We ran mBEEF on ZrSi3C4 (#115) (remark: doubtful) and found that its harmonic average of the effective mass of holes over crystal directions is 0.730 m₀. We ran AM05 on Pb4SnSTe4 (#166) (remark: doubtful: it includes the strain energy of another functional's geometry) and found that its heat of formation is -0.37 eV atom⁻¹.